Formula & Symmetry & Functional & Result \\
\hline
TlCoScF6 & C2/m, #12 & r2SCAN+U & VB1–VB2 splitting in the spin channel of the VBM 0.06 eV \\
Cs2LiV3F12 & R-3, #148 & r2SCAN+U & stiffness matrix element C15 0.7 GPa \\
Ca3NpN4 & I4/mmm, #139 & DFT-r2SCAN & in-plane (ab) electron effective mass 2.9 m0 \\
MnCoRuSb & F-43m, #216 & DFT-r2SCAN & local magnetic moment on Mn 3.62 μ_B; local magnetic moment on Co 1.39 μ_B; local magnetic moment on Ru 0.16 μ_B \\